{"compound": "Si(100)-(2×1) slab with one OH at the same end of every dimer in a row and one H at the opposite end", "system": "C atom (in a molecule with no bond to the surface; bonded to 3 H and C; one of 2 alike) of intact adsorbed iPrOH, adsorption density 0.85 nm⁻²", "method": "PBEsol ΔSCF on r²SCAN+rVV10 geometries", "core-level C 1s binding energy (from the vacuum level of the adsorbate-free surface, calibrated to one measured line) [eV]": 289.36}
{"compound": "intermediate 2 of the aqueous GaCl2(H2O)-SbH2 + HF reaction (Ga-Sb bond breaking, cluster model of GaSb)", "system": "3 further explicit waters, etchant at 1 mol/L, a path on which the metal first binds the new group; at this point: with the bond whole and a new group other than water on the metal", "method": "B3LYP-D4/C-PCM", "Ga-Sb distance (bond to the leaving group) [Å]": 2.642, "Ga-F distance (new bond) [Å]": 1.835, "angle between the new bond and the bond to the leaving group [degrees]": 107}
{"compound": "vitreous Sc2O3", "system": "one H2O molecule, solute at rest in its lowest-energy site in one amorphous cell, centred 1.94 Å from the nearest atom of the solute-free host, minimum solute–host separation r(H–O) = 1.34 Å", "method": "r²SCAN+rVV10", "remark": "a learned potential made the glass; for the intact gas, which may also react with the glass", "harmonic wavenumber of the guest with the glass held still (7th highest mode) [cm-1]": 480, "harmonic wavenumber of the guest with the glass held still (8th highest mode) [cm-1]": 340, "harmonic wavenumber of the guest with the glass held still (9th highest mode) [cm-1]": 230}
{"compound": "Al", "space_group": "Fm-3m", "system": "substitutional Mn atom", "method": "DFT-PBEsol", "local magnetic moment of the Mn defect atom along the cell's [μB]": 2.35}
{"compound": "amorphous-phase Ga2O3", "system": "O atom (neighbours Ga at 1.82 Å (which has 4 O), Ga at 1.83 Å (4 O), Ga at 1.85 Å (4 O)), quenched structure 3, no defects, broadening of 1 eV, energy axis shifted so the ZnO peak matches experiment", "method": "r²SCAN with half a core hole", "remark": "not checked against measurements; a learned potential made the glass", "peak cross-section of the O K-edge absorption (the only peak) [Mb]": 1.79}
{"compound": "Si3N4", "space_group": "P63/m", "system": "β-Si3N4 structure, (01-10)[0001] shear, other stress components relaxed", "method": "DFT-r2SCAN", "true shear stress (at 21% shear strain) [GPa]": 20.4, "true shear stress (at 23.1% shear strain) [GPa]": 21.6, "true shear stress (at 23.8% shear strain) [GPa]": 21.7, "true shear stress (at 24.5% shear strain) [GPa]": 21.6, "true shear stress (at 24.9% shear strain) [GPa]": 20.9}
{"compound": "the gas-phase protolysis MoCl5 + HI → MoCl4I + HCl", "method": "CCSD(T)//ωB97X-D3(BJ)", "remark": "the same calculation in ωB97M-V missed its lab check on transition metals' reaction enthalpies", "reaction enthalpy at 298 K [kJ/mol]": -19.3}
{"compound": "Si DB (back bonds: 2 Ge, 1 Si) near the HfO2/SiO2/Si0.75Ge0.25(001) interface (Si0.75Ge0.25 pseudomorphic to Si)", "system": "0.6 Å into the Si0.75Ge0.25 from interface 4, the lower (001) face of Si0.75Ge0.25 against SiO2, total charge 0, reaction: Si• + HCl → Si-Cl + H", "method": "HISS", "remark": "one path at one site in one model; a route with other bond changes is lower; the released atom ends up bonded, not free; not checked against measurements", "forward barrier [eV]": 0.71, "reverse barrier [eV]": 1.01}
{"compound": "silicon dangling bond with back bonds to two oxygen atoms and one silicon atom near the interface of SiO2 with Si0.75Ge0.25(110) strained to match the silicon lattice", "system": "1.4 Å into the amorphous SiO2 from interface 1, total charge 0, reaction: Si• + H2O → Si-OH + H", "method": "HISS", "remark": "one path at one site in one model; the released atom ends up bonded, not free; an end point may not be fully relaxed; more than one step, with one saddle converged; not checked against measurements", "energy of the transition state relative to the neutral dangling bond alone and H2O in the gas [eV]": 0.43}
{"compound": "the reaction MoCl5* → MoCl4* + Cl* on Mo(110) precovered with 3.6 C2H5 per nm²", "system": "1.12 nm² cell", "method": "harmonic transition-state theory on r²SCAN+rVV10//rev-vdW-DF2", "remark": "the same calculation in rev-vdW-DF2 missed its lab check on clean surfaces' barriers; only an estimate, as no saddle converged; may be too fast, as any rise to the separated fragments isn't counted; further bonds break past the saddle", "log10 of the reaction probability per collision from the gas (300 °C, if the layer doesn't block it)": 0.0}
{"compound": "amorphous-phase InGaZnO4", "system": "Ga atom (bonded to 4 O; to 5 O without the defect; 2.88 Å from the defect) at interstitial H (charge -1; as a hydroxyl; nearest metals Zn at 2.2 Å, Zn at 2.4 Å, In at 2.8 Å, Ga at 2.9 Å and Zn at 3.1 Å)", "method": "DFT-r2SCAN", "remark": "such values missed their lab check; a learned potential made the glass; metals trap two of the electrons, and in HSE06 such forms are almost never as stable as charge +1; includes a lasting rearrangement of the glass", "quadrupole coupling C_Q of ⁷¹Ga [MHz]": 5.6, "field-gradient asymmetry η": 0.78}
{"compound": "gas-phase reaction SnCl2(OiPr)2 → SnCl2(OiPr) + OiPr", "method": "CCSD(T)//PBE0-D3(BJ)", "remark": "not checked against measurements", "bond dissociation enthalpy at 298 K [kJ/mol]": 325.1}
{"compound": "a-SiO2 slab with 4.1 surface OH per nm²", "system": "reaction C3H9Si* + H2 → C3H10Si + H* at a full inhibitor layer of (dimethylamino)trimethylsilane (bound by SiMe3(NMe2) + H* → SiC3H9* + C2H7N; 2.8 per nm²), surface cell area 1.45 nm²", "method": "r²SCAN+rVV10", "remark": "one patch of a glass that a learned potential made; the slab has a lower form", "Si-H distance at the transition state (a bond that the reaction forms) [Å]": 1.72, "H-O distance at the transition state (a bond that the reaction forms) [Å]": 1.26, "H-H distance at the transition state (a bond that the reaction breaks) [Å]": 0.95, "Si-O distance at the transition state (a bond that the reaction breaks) [Å]": 2.10, "lower bound on the transition state's imaginary frequency [cm-1]": 1001, "zero-point correction to the transition-state energy (relative to the separated reactants) [eV]": 0.10}
{"compound": "H/Ru(0001) (1 ML, fcc hollow)", "system": "O atom (in HO2; bonded to O, and to 2 Ru of the surface) of reacted O2 (turned into HO2 (with H from the slab, on Ru)), adsorption density 0.99 nm⁻²", "method": "r²SCAN on r²SCAN+rVV10 geometries", "remark": "other products may be lower", "Bader charge of O (ground state) [e]": -0.47, "Bader charge of O (with the core hole, counting its charge) [e]": -0.39, "adsorbate's gain of Bader electrons with the core hole (which overstates the charge transfer)": 0.90}
{"compound": "rearranged form of fluorinated monoclinic HfO2(-111), with F, after replacing 3.1 O per nm² by 2 F each", "system": "reaction O(surface) + 2 HF(g) → 2 F(surface) + H2O(g), 1.31 nm² cell", "method": "rev-vdW-DF2//r²SCAN+rVV10", "remark": "not checked against measurements; a rebuilt layer, which a real surface needn't reach", "mean reaction energy (from zero up to this coverage) [eV]": -1.17, "mean reaction energy (from 2.3 per nm² up to this coverage) [eV]": -1.00}
{"compound": "an extra Ru atom in amorphous silicon oxycarbide with 9% C and no H", "system": "Fermi level at mid-gap", "method": "r²SCAN+rVV10 on r²SCAN geometries", "remark": "not checked against measurements; the glass is a bond-switching model", "most stable charge state [e]": 0.00}